Computed values

When a single Cu adatom on Cu(100) with Ti in a quarter of its top layer is calculated with transition-state theory on RPBE with PBEsol's prefactor (remark: not checked against measurements; the added element's arrangement is assumed), the single-path hopping rate in the most favourable direction at 25 °C is 69000 s⁻¹, the single-path hopping rate in the most favourable direction at 100 °C is 2.6e+06 s⁻¹, the single-path hopping rate in the most favourable direction at 250 °C is 1.7e+08 s⁻¹ and the single-path hopping rate in the most favourable direction at 400 °C is 1.7e+09 s⁻¹.

When S on Ge's site in diamond-cubic Ge (space group Fd-3m) (net spin 0 μB at charge +2 and 1 μB at charge +1) is calculated with DFT-HSE06 (remark: such barriers missed their lab check, and real ones can be far lower), the ΔEb for e⁻ capture (Marcus), initial charge state +2 is 2.30 eV, the classical hole-capture energy barrier from the crossing of the configuration-coordinate curves, initial charge +1 is 0.60 eV and the Marcus-theory energy barrier to hole capture, initial charge +1 is 0.67 eV.